Simulation summary

* Ra2AmSbO6 (R-3m): r2SCAN ab-plane hole mass 2.6 m0, c-axis hole mass mh,c 3.2 m0
* hexagonal KSrCO3F (P-6m2): r2SCAN ab-plane hole mass 1.4 m0
* orthorhombic Cr2CdSe3S (Imm2): r2SCAN hole effective mass along [100] 2.7 m0, mh* (∥ b) 2.8 m0, c-axis hole mass mh,c 2.9 m0
* orthorhombic MnCsO4 (Pnma): r2SCAN mh* (∥ b) 8.7 m0, c-axis hole mass mh,c 14 m0